Calculated properties

| compound | symmetry | theory | remark | energy of formation [eV/atom] | measured |
|---|---|---|---|---|---|
| Mg3Ag4Al | I4/mmm | r²SCAN | - | -0.2 | - |
| W3Pt2 | P63/mmc | r²SCAN | doubtful: it includes the strain energy of another functional's geometry | 0.7 | - |
| SrPdNiZn5 | Imm2 | AM05 | doubtful: it includes the strain energy of another functional's geometry | -0.2 | - |
| CdHg3S3Te | R3m | PET-OMat-S (machine-learned potential) | - | -0.2 | - |
| In3Ga2BAs6 | P3m1 | SG4 | - | 0.0 | - |
| La4PbAsTe2 | P2/m | mBEEF | doubtful: it includes the strain energy of another functional's geometry | -1.5 | - |
| Mo3TaSe8 | P-3m1 | TPSS | doubtful: it includes the strain energy of another functional's geometry | -0.5 | - |
| UPdSb | P63/mmc | r²SCAN | - | -0.6 | - |
| BeCd2S2Se | I4mm | PBEsol | - | -0.4 | - |
| LaPd3Ni2 | P6/mmm | PBEsol | - | -0.4 | - |
| CdAl2O4 | P21/m | r²SCAN | - | -2.7 | CdAl2O4 (phase not stated): formation enthalpy -1919 kJ/mol, or -2.8413 eV/atom (298 K) |
| HfNi2Zn | P4/mmm | RPA@r²SCAN | - | -0.3 | - |
| Mn3P4 | Immm | r²SCAN | doubtful: it includes the strain energy of another functional's geometry | 0.2 | - |
| Mg3Zn3S5Se | P1 | WC | doubtful: it includes the strain energy of another functional's geometry | -1.1 | - |
| W2S3Se | P3m1 | vdW-DF2 | - | -0.7 | - |
| Li2ThN2 | P-3m1 | HSE06 | - | -1.1 | - |